First-principles data

Within PBE, PbSiGe$_{2}$ (space group No. 8) (remark: doubtful: differences from other cells or methods may come from unequal k-meshes, smearings or other settings) is found to have a bulk modulus of 49 GPa.

An Ag$_{\mathrm{Si}}$ center in TiSiO$_{4}$ (space group No. 65) (substitution level 1/4) was studied in r²SCANh, where its calculated widest gap near the Fermi level equals 1.097 eV and its calculated gap between filled and empty levels equals 0.000 eV.

Within r²SCAN, 2H-Si$_{0.5}$Ge$_{0.5}$(11$\bar{2}$0) surface (hydrogen-terminated film, 3.9 Å thick) is found to have a calculated band gap of 3.28 eV. Experimentally, Si0.5Ge0.5 (alloy, amorphous) has an optical gap of 1.45 eV (film, hydrogenated a-Si,Ge:H, about 50 at.% Ge, glow discharge, Tauc plot).

Hf$_{3}$Ge$_{2}$(100) surface (space group No. 127) (3.5 Å thick film) was studied in PBE (remark: doubtful: it includes the strain energy of another functional's geometry), where its surface energy equals 2.20 J/m².

Within HSE06@PBE, O-site F (F(O)) (site 3 of 4) in cesium hydrogen sulfate (CsHSO4) (space group No. 14) (on 1 of 16 sublattice sites) is found to have a calculated widest gap near the Fermi level of 2.913 eV, a calculated gap between filled and empty levels of 2.817 eV, a net spin moment of the cell of 1 μB and a largest spin moment on one atom of 0.233 μB.

Within PBEsol, Pb$_{2}$ZrTiO$_{6}$(010) surface (space group No. 38) (4.0 Å thick film) is found to have a calculated smallest direct gap of 1.379 eV.

Within BLYP, a N$_{\mathrm{O}}$ center (next to 1 Fe and 1 Ta) in Ba$_{2}$FeTaO$_{6}$ (space group No. 123) (x_N = 8.33%) is found to have a density of states within about 0.4 eV of the Fermi level of 0.177 states/eV per atom, a spin polarisation near the Fermi level of -78.80 %, a net spin moment of the cell of 6.997 μB and a largest spin moment on one atom of 3.607 μB.

Within PBE, Pb$_{3}$Sn$_{2}$SeTe$_{4}$ (space group No. 107) (remark: doubtful: it includes the strain energy of another functional's geometry) is found to have a formation energy of -0.37 eV per atom.

Within PBEsol, In$_{4}$NPAs$_{2}$ (space group No. 160) is found to have a formation energy of 0.01 eV per atom.

Within PBEsol, the (110) surface of FeCu (space group P4/mmm) (8.7 Å film) is found to have a surface energy of 2.17 J/m².

Within r²SCAN, the (010) surface of IrNiSi2 (space group Pmc21) (12.0 Å film) is found to have a work function of 4.67 eV.

Within r²SCAN, an Ir$_{\mathrm{Ru}}$ center (next to 6 Ge, 6 Ru and 1 Si) in ordered RuGe$_{0.75}$Si$_{0.25}$ (space group No. 146) (substitution level 1/16) is found to have a calculated gap between filled and empty levels of 0.000 eV.

PdPt$_{7}$Se$_{8}$ (space group No. 6) was studied in PBEsol, where its energy of mixing from PdSe and PtSe in the P42/m structure equals -0.994 meV/atom.

A S$_{\mathrm{P}}$ center (site 2 of 3) in ordered AlP$_{0.75}$As$_{0.25}$ (space group No. 160) (substitution level 1/12) was studied in PBE, where its substitution energy equals 0.35 eV.

Within PBE, a (010)-oriented slab of ordered Hf$_{0.5}$Zr$_{0.5}$Si (thickness t ≈ 11 Å (ordered-cell indices), Ti substitution at the outermost Zr sites) is found to have a work function of 4.18 eV.

Within r²SCAN+D3(BJ), TiSnSe$_{4}$ (space group No. 156) is found to have a lattice constant a of 3.705 Å and a lattice constant c of 12.32 Å.